DFT (PBEsol) gives TiWRuCo in P4mm (remark: doubtful: it includes the strain energy of another functional's geometry) a formation energy of -0.17 eV per atom.

optB86b-vdW gives SrTi2Si2 in P-3m1 a formation energy of -0.21 eV per atom.

PW91 gives BaZrSe3 in P6_3/mmc (remark: doubtful: it includes the strain energy of another functional's geometry) a formation energy of -1.75 eV per atom.

SevenNet-0 (machine-learned potential) gives Ce2ZrS6 in P-3m1 a formation energy of -1.64 eV per atom.

DFT (PBE) gives LuSc2AlN4 in I-4m2 a formation energy of -1.54 eV per atom.

DFT (PBEsol) gives Li2HgPb in P6_3/mmc a formation energy of -0.23 eV per atom.

In experiments on AuZn (Pm-3m), the formation enthalpy is -46.1 kJ/mol (298 K). PET-OMat-S (machine-learned potential) gives B2 AuZn a formation energy of -0.22 eV per atom.

DFT (PBE) gives Sc2InN3 in P-3m1 a formation energy of -1.14 eV per atom.

r2SCAN meta-GGA predicts that Ge3ZrO8 in Cmmm has a formation energy of -1.73 eV per atom.

Measurements on ZnSe (F-43m) find a formation enthalpy of -159.1 kJ/mol (298 K). r2SCAN meta-GGA predicts that 4H-ZnSe in P6_3mc has a formation energy of -0.84 eV per atom.

r2SCAN meta-GGA gives Al4AsPS3 in P-6m2 a formation energy of -0.56 eV per atom.

DFT (PBEsol) predicts that K3NaCuCl6 in R-3m has a formation energy of -1.52 eV per atom.

DFT (PBE) gives HgIn2Se4 in I-4 a formation energy of -0.46 eV per atom.

DFT-LDA gives K3B2Ta2NbO12 in Amm2 (remark: doubtful: it includes the strain energy of another functional's geometry) a formation energy of -2.93 eV per atom.

DFT-LDA gives BaSrCl4 in P4/mmm a formation energy of -3.05 eV per atom.

DFT-LDA predicts that Pb2TiHfO6 in P4/mmm has a formation energy of -2.79 eV per atom.

DFT (PBE) predicts that GaAlNSb in Cm has a formation energy of -0.29 eV per atom.

r2SCAN meta-GGA predicts that Lu4PtCd in F-43m (remark: doubtful: it includes the strain energy of another functional's geometry) has a formation energy of -0.70 eV per atom.

WC predicts that MgAl2S4 in Fd-3m has a formation energy of -1.25 eV per atom.

MACE-MPA-0 (machine-learned potential) predicts that Pb5MgS4Se2 in Amm2 (remark: doubtful: it includes the strain energy of another functional's geometry) has a formation energy of -0.55 eV per atom.

vdW-DF-C09 gives IrNi2Cu2 in I4/mmm (remark: doubtful: it includes the strain energy of another functional's geometry) a formation energy of 0.15 eV per atom.

DFT (PBE) predicts that a 2D slab of LaScGeI2 has a formation energy of -1.27 eV per atom.

LAK gives Ca2Ag2CTe in P-6m2 (remark: doubtful: it includes the strain energy of another functional's geometry) a formation energy of 0.16 eV per atom.

DFT (PBE) predicts that In2GaAl4Sb7 in Imm2 has a formation energy of -0.14 eV per atom.

DFT (PBE) gives Tl4V2O7 in P-3m1 a formation energy of -1.73 eV per atom.

r2SCAN+D3(BJ) gives CdSnCu2S4 in C2 (remark: doubtful: it includes the strain energy of another functional's geometry) a formation energy of -0.40 eV per atom.

DFT (PBEsol) gives Hg2SeTe in P3m1 a formation energy of -0.16 eV per atom.

DFT (PBE) predicts that GeHf2N4 in Pm (remark: doubtful: it includes the strain energy of another functional's geometry) has a formation energy of -1.09 eV per atom.

DFT-LDA gives Mn3Ge in Pm-3m a formation energy of 0.02 eV per atom.

DFT (PBEsol) gives AuInTe2 in R-3m a formation energy of -0.15 eV per atom.

RPBE gives TaMoC2 in R-3m (remark: doubtful: it includes the strain energy of another functional's geometry) a formation energy of -0.25 eV per atom.

DFT (PBEsol) predicts that HfTa2NbN4 in P3m1 (P3m1 order with 10% unlike pairs) has a formation energy of -1.45 eV per atom.